Q: What does HSE06@PBE give for SnGe5Si10 (P1) (-2.4% strain applied along the [010] axis) (remark: doubtful: the k-points may have missed a band edge, or a crossing of bands)?
A: The calculated electronic band gap is 0.81 eV.

Q: What does PBEsol give for MgB12C2 (R-3m)?
A: The density is 2.566 g/cc, the mean nearest-neighbour (NN) spacing is 1.672 Å and the unit cell dimension a is 5.581 Å.

Q: What does PBEsol give for Na3AsS4 (I-43m) (using the Na3PS4 cell parameters) (remark: without LO-TO splitting)?
A: The highest Γ-point phonon frequency is 395 cm⁻¹.

Task: estimate the Stillinger-Weber (force field) result for HgCd2Se3 (I-4m2) (remark: without LO-TO splitting).
Answer: highest Γ-point phonon frequency 252 cm⁻¹

Q: What does PBEsol give for LaTe (Fm-3m) (using the CeTe cell parameters)?
A: The electronic density of states near the Fermi level (within about 0.2 eV) is 0.617 states/eV per atom and the mean Fermi velocity ⟨vF⟩ is 7.109 10⁵ m/s.

Task: estimate the PET-OMat-S (machine-learned potential) result for HgVTi (I4mm).
Answer: single-crystal elastic constant C11 195.1 GPa, single-crystal elastic constant C12 57.16 GPa, single-crystal elastic constant C13 90.65 GPa, single-crystal elastic constant C33 157.5 GPa and single-crystal elastic constant C44 -16.06 GPa

Q: What does r2SCAN give for ZrHfN2 (C2)?
A: The density is 10.49 g/cc, the mean nearest-neighbour (NN) spacing is 2.249 Å, the unit cell dimension a is 11.14 Å, the cell length b is 6.439 Å, the c-axis lattice parameter is 5.573 Å and the lattice parameter β (conventional cell) is 109.5 deg.

Task: estimate the revPBE result for ZnMg2 (R32).
Answer: cell volume per atom 19.8 Å³/atom

Q: What does MACE-MPA-0 (machine-learned potential) give for Mg2GeSiO6 (R3)?
A: The bulk modulus K is 176 GPa.

Q: What does PBE give for HfSnS4 (Imma) (-0.75% biaxial strain in the (010) plane) (remark: doubtful: the gap is so narrow that the bands may be inverted)?
A: The CBM effective mass is 0.16 m_e.

Q: What does PBE give for Ti4MnTl2 (I4/mcm)?
A: The E_form is -0.02 eV per atom.

Task: estimate the PET-OMat-S (machine-learned potential) result for RuNi2Co2 (R-3m) (remark: not the ground state).
Answer: E_form 0.11 eV per atom

Task: estimate the LDA result for SnSi2 (P3m1).
Answer: bulk modulus K 73 GPa

When CdS (P63mc) is measured, the bulk modulus is 62 GPa (wurtzite, 298 K).
Task: estimate the r2SCAN+SOC result for hexagonal CdS.
Answer: bulk modulus K 60 GPa

Q: What does PBEsol give for HfTiSr2O6 (I4/m)?
A: The cell volume per atom is 12.6 Å³/atom.

Task: estimate the rev-vdW-DF2 result for SnCdS2 (P4mm).
Answer: unit cell dimension a 5.030 Å, c-axis lattice parameter 3.856 Å, density 5.025 g/cc, mean nearest-neighbour (NN) spacing 2.645 Å, minimum first-shell distance around Cd 2.586 Å and longest Cd bond length in the first coordination shell 2.586 Å